{"formula": "tetragonal Ga5HfRh", "sg": "P4/mmm, tetragonal", "xc": "DFT (r2SCAN)", "shear modulus [GPa]": 49.9, "Young's modulus [GPa]": 132, "Poisson ratio": 0.32, "density [g/cm³]": 8.97, "hydrostatic bulk modulus [GPa]": 120, "universal anisotropy index": 0.33}
{"formula": "orthorhombic Al4BaPd2Sr", "sg": "Amm2, orthorhombic", "xc": "DFT (r2SCAN)", "shear modulus [GPa]": 31.2, "Young's modulus [GPa]": 78.9, "Poisson ratio": 0.26, "density [g/cm³]": 4.79, "hydrostatic bulk modulus [GPa]": 53.1, "universal anisotropy index": 0.80}